r2SCAN with semicore states gives an In atom (bonded to 6 O at 2.12 to 2.44 Å) in amorphous InGaZnO_x (In/Ga/Zn molar ratio 4/1/1) (defect-free, quenched sample 4) (remark: such values missed their lab check, which had only other elements; a learned potential made the glass) a C_Q(¹¹⁵In) of 301 MHz. RPBE on rescaled r2SCAN geometries gives an isolated 2.9 nm thick (110) slab of Mo (Im$\bar{3}$m, #229) (13 atomic layers, with 7.1 N atoms/nm² adsorbed in an ordered layer on the top face) a density of states at the Fermi energy per conductor atom of 0.643 states/(eV atom). r2SCAN ΔSCF on r2SCAN+rVV10 geometries predicts that a C atom (in C2H6AlO3; bonded to 3 H and Al) of the adsorbed product of the step O-AlMe2* + O3 → O-AlMe(CH2-OOOH)* (earlier: AlMe3 monomer binds at O-H and loses Me as CH4) on OH-terminated α-cristobalite SiO$_{2}$(101) bearing 4.9 single Si–OH groups per square nanometer (coverage 0.61 per nm²) (remark: its lab check passed, but had no case like this; the product may have lower forms) has a binding energy E$_{b}$ of the carbon 1s level with respect to the vacuum level of the surface without adsorbates (calibrated to one measured line) of 289.37 eV. optB88-vdW//r2SCAN+rVV10 gives bis(cyclopentadienyl)dihydridomolybdenum adsorbed on a full inhibitor layer of (dimethylamino)trimethylsilane (bound by SiMe3(NMe2) + H* → SiC3H9* + C2H7N; 2.7 per nm²), less one molecule per cell, on a-Al$_{2}$O$_{3}$ (7.2 OH/nm²) (1.11 nm² cell) (remark: not checked against measurements; one patch of a glass that a learned potential made; the slab has a lower form) an adsorption energy of the intact molecule, negative when bound of -1.08 eV.